* low-density amorphous InGaZnO4 (4.75 g/cm³), O atom (bonded to 1 In, 1 Ga and 2 Zn; 3.34 Å from the defect) at an O vacancy holding one H (charge -1; as H on metal; the missing O was bonded to 1 Ga and 2 Zn; nearest metals Ga at 1.8 Å, Zn at 2.3 Å, Zn at 2.7 Å, In at 3.1 Å and Ga at 3.8 Å): DFT (r2SCAN) (remark: not checked against measurements; a learned potential made the glass; metals trap two of the electrons, and in HSE06 such forms are almost never as stable as charge +1; without the cell's charged background, about 0.2 eV higher per unit of positive charge; with the core hole its sign may differ) initial-state O 1s binding-energy shift (relative to its element's mean in the defect-free film) 0.21 eV, initial-state O 1s binding-energy shift (relative to the same atom without the defect) 0.00 eV
* amorphous In-Ga-Zn oxide (In:Ga:Zn = 1:3:6), O atom (bonded to 2 Ga and 1 Zn; 2.88 Å from the defect) at an O vacancy holding two H (charge +2; as one H on metal and a hydroxyl; the missing O was bonded to 1 In, 1 Ga and 1 Zn; nearest metals Ga at 2.1 Å, Zn at 2.5 Å, In at 2.7 Å, Zn at 3.3 Å and Ga at 3.5 Å): DFT (r2SCAN) (remark: not checked against measurements; a learned potential made the glass; without the cell's charged background, about 0.2 eV higher per unit of positive charge; with the core hole its sign may differ) initial-state O 1s binding-energy shift (relative to its element's mean in the defect-free film) -0.06 eV, initial-state O 1s binding-energy shift (relative to the same atom without the defect) 0.18 eV
* amorphous In-Ga-Zn-O (In:Ga:Zn = 1:3:2), O atom (neighbours Ga at 1.88 Å (which has 4 O), Ga at 1.91 Å (4 O), Ga at 1.96 Å (5 O)), defect-free, quenched sample 4: DFT (r2SCAN) (remark: not checked against measurements; a learned potential made the glass) initial-state O 1s binding-energy shift (relative to its element's mean in the defect-free film) 0.10 eV
* amorphous In-Ga-Zn-O (In:Ga:Zn = 4:2:3), O atom (bonded to 2 In and 2 Zn; 2.88 Å from the defect) at an O vacancy (charge 0; the missing O was bonded to 3 In and 1 Zn; nearest metals In at 1.9 Å, In at 2.2 Å, Zn at 2.3 Å, In at 2.3 Å and Zn at 3.2 Å): DFT (r2SCAN) (remark: not checked against measurements; a learned potential made the glass; it may ionize in a larger cell; with the core hole its sign may differ) initial-state O 1s binding-energy shift (relative to its element's mean in the defect-free film) 0.42 eV, initial-state O 1s binding-energy shift (relative to the same atom without the defect) 0.07 eV
* amorphous In-Zn mixed oxide with a molar In-to-Zn ratio of 1:3, O atom (bonded to 2 In and 2 Zn; 3.98 Å from the defect) at interstitial H (charge -1; as a hydroxyl; nearest metals Zn at 2.4 Å, Zn at 2.5 Å, Zn at 2.6 Å, Zn at 2.6 Å and Zn at 2.7 Å): DFT (r2SCAN) (remark: not checked against measurements; a learned potential made the glass; it may ionize in a larger cell; metals trap two of the electrons, and in HSE06 such forms are almost never as stable as charge +1; without the cell's charged background, about 0.2 eV higher per unit of positive charge; with the core hole its sign may differ) initial-state O 1s binding-energy shift (relative to its element's mean in the defect-free film) 0.10 eV, initial-state O 1s binding-energy shift (relative to the same atom without the defect) 0.02 eV
* amorphous Ga2O3, O atom (bonded to 3 Ga; 3.30 Å from the defect) at an O vacancy holding two H (charge +2; as one H on metal and a hydroxyl; the missing O was bonded to 4 Ga; nearest metals Ga at 1.8 Å, Ga at 2.1 Å, Ga at 2.2 Å, Ga at 2.4 Å and Ga at 3.3 Å): DFT (r2SCAN) (remark: not checked against measurements; a learned potential made the glass; without the cell's charged background, about 0.2 eV higher per unit of positive charge; with the core hole its sign may differ) initial-state O 1s binding-energy shift (relative to its element's mean in the defect-free film) 0.16 eV, initial-state O 1s binding-energy shift (relative to the same atom without the defect) 0.44 eV
* amorphous In-Ga-Zn oxide (In:Ga:Zn = 3:1:2), O atom (bonded to 4 In; 3.24 Å from the defect) at interstitial H (charge +1; as a hydroxyl; nearest metals In at 2.6 Å, In at 2.6 Å, In at 2.7 Å, In at 3.1 Å and In at 3.3 Å): DFT (r2SCAN) (remark: not checked against measurements; a learned potential made the glass; without the cell's charged background, about 0.2 eV higher per unit of positive charge; with the core hole its sign may differ) initial-state O 1s binding-energy shift (relative to its element's mean in the defect-free film) 0.06 eV, initial-state O 1s binding-energy shift (relative to the same atom without the defect) 0.14 eV
* amorphous In-Zn mixed oxide with a molar In-to-Zn ratio of 1:1, O atom (of a hydroxyl; neighbours In at 2.16 Å (which has 6 O), In at 2.18 Å (5 O); H at 0.986 Å; 0.99 Å from the defect) at interstitial H (charge -1; as a hydroxyl; nearest metals In at 2.6 Å, In at 2.6 Å, Zn at 2.7 Å, In at 2.7 Å and In at 2.9 Å): DFT (r2SCAN) (remark: not checked against measurements; a learned potential made the glass; it may ionize in a larger cell; metals trap two of the electrons, and in HSE06 such forms are almost never as stable as charge +1; without the cell's charged background, about 0.2 eV higher per unit of positive charge; with the core hole its sign may differ) initial-state O 1s binding-energy shift (relative to its element's mean in the defect-free film) 0.34 eV, initial-state O 1s binding-energy shift (relative to the same atom without the defect) -0.39 eV